Simulation summary

We ran M05-2X on Tl₂HSeBr [P2₁/m] (-1.2% equibiaxial strain in (001)) and found that its theoretical minimum direct band gap is 4.534 eV. We ran DD-r2SCANH+SOC on Rb2ZrCl2I4 [C2/m] (+1.5% biaxial strain in the (001) plane, other dimensions held) and found that its theoretical minimum direct band gap is 4.133 eV. When Cs₂H₂S [I4/mmm] is calculated with HSE, the theoretical minimum direct band gap is 3.727 eV. We ran HSE on VCsOBrCl₃ [P1] (+1% equibiaxial strain in (100)) and found that its theoretical minimum direct band gap is 2.218 eV. When barium titanium tin oxide (Ba₂TiSnO₆) [C2/m] (cell parameters taken from Ba₂PbSnO₆) is calculated with HSE, the theoretical minimum direct band gap is 3.483 eV. We ran HISS+SOC on barium molybdenum oxide (Ba₃MoO₆) [C2/m] (+1.5% equibiaxial strain in (001)) and found that its theoretical minimum direct band gap is 4.404 eV, its strain energy is 2.635 meV per atom and its ⟨σ∥⟩ (tension positive) is 1.685 GPa. When rubidium zirconium chloride (Rb₂ZrCl₆) [R3̄] is calculated with LDA (VWN), the theoretical minimum direct band gap is 3.506 eV. When lithium indium oxide (LiInO₂) [R3m] is calculated with HSE, the theoretical minimum direct band gap is 3.703 eV.